DFT results

When TaPt4 [I4/m] is calculated with r²SCAN, the bulk modulus B$_{0}$ is 276 GPa. When Ir$_{2}$MnHf$_{3}$ [#123] is calculated with GGA-PBEsol, the bulk modulus B$_{0}$ is 210 GPa. We ran Stillinger-Weber (force field) on ordered Cd$_{0.2}$Hg$_{0.8}$Se$_{0.1}$S$_{0.3}$Te$_{0.6}$ [#6] and found that its bulk modulus B$_{0}$ is 49 GPa. We ran GGA-PBEsol on Mn$_{9}$SiGe$_{2}$ [#164] and found that its bulk modulus B$_{0}$ is 225 GPa. We ran MACE-MPA-0+D3(BJ) (machine-learned potential) on InCaO$_{2}$Cl [#12] and found that its bulk modulus B$_{0}$ is 39 GPa. When Pd$_{12}$NbZrSb$_{2}$ [#139] is calculated with GGA-PBEsol, the bulk modulus B$_{0}$ is 189 GPa. We ran PET-OMAD-S (machine-learned potential) on Al$_{2}$AgAu$_{2}$La [#164] and found that its bulk modulus B$_{0}$ is 92 GPa. When ZrCo$_{2}$Si$_{2}$ [#139] is calculated with HSE, the bulk modulus B$_{0}$ is 206 GPa. We ran r²SCAN on Al$_{5}$NiCoTi$_{4}$ [#6] and found that its bulk modulus B$_{0}$ is 125 GPa. When elpasolite YNaCs$_{2}$Cl$_{6}$ is calculated with DFT-LDA, the bulk modulus B$_{0}$ is 28 GPa. We ran GGA-PBEsol on Al$_{2}$Se$_{2}$Te [#109] and found that its bulk modulus B$_{0}$ is 24 GPa. When ordered Hf$_{0.25}$Zr$_{0.75}$Sb$_{0.5}$P$_{0.5}$ [#156] is calculated with r²SCAN, the bulk modulus B$_{0}$ is 122 GPa. When Sc4P3S [Cmmm] is calculated with r²SCAN, the bulk modulus B$_{0}$ is 104 GPa. We ran r²SCAN on Nb$_{2}$Ta$_{3}$Te$_{4}$ [#8] (remark: doubtful: it relaxed to a cell whose proportions differ from the given one's by over 8%) and found that its bulk modulus B$_{0}$ is 59 GPa. When Al$_{2}$Mo$_{2}$V$_{3}$Nb [#5] is calculated with PET-OMAD-S (machine-learned potential), the bulk modulus B$_{0}$ is 173 GPa. We ran PET-OMAD-S (machine-learned potential) on La2RhAl4Ge2 [I4/mmm] and found that its bulk modulus B$_{0}$ is 82 GPa. When Ni$_{4}$MnCr [#38] is calculated with MEAM (force field), the bulk modulus B$_{0}$ is 178 GPa. We ran MACE-MPA-0 (machine-learned potential) on MgAuIn [F-43m] and found that its bulk modulus B$_{0}$ is 52 GPa. We ran EAM (force field) on CoNi4Cu [P4/mmm] and found that its bulk modulus B$_{0}$ is 169 GPa. When ZnAg$_{5}$CuO$_{8}$ [#71] is calculated with MACE-MPA-0 (machine-learned potential), the bulk modulus B$_{0}$ is 95 GPa. We ran GGA-PBEsol on InGa3N2As2 [Cm] and found that its bulk modulus B$_{0}$ is 85 GPa. When Ag$_{2}$NaCl$_{3}$ [#139] is calculated with GGA-PBEsol, the bulk modulus B$_{0}$ is 45 GPa. When CuPd$_{2}$Fe [#139] is calculated with PET-OMat-S (machine-learned potential), the bulk modulus B$_{0}$ is 156 GPa. When Co$_{2}$Ca$_{2}$BC [#74] is calculated with SevenNet-0 (machine-learned potential), the bulk modulus B$_{0}$ is 48 GPa.